First-principles data

With DFT (PBEsol), we obtain for Sc2GaAlN4 (space group P3m1) (-1% equibiaxial strain in (0001)) a strain component in the direction normal to (0001) of 1.074 %.
With DFT (PBE), we obtain for InGaO3 (space group R-3) (+2.4% biaxial strain in the (0001) plane) a strain component in the direction normal to (0001) of -1.889 %.
Calculations on α-MgCl2 (+3% equibiaxial strain in (0001)) with PBE+D3(BJ) yield a strain component in the direction normal to (0001) of -1.983 %.
With r2SCAN meta-GGA, we obtain for TiRuO3 (space group R3c) (-1% equibiaxial strain in (0001)) a strain component in the direction normal to (0001) of 1.294 %.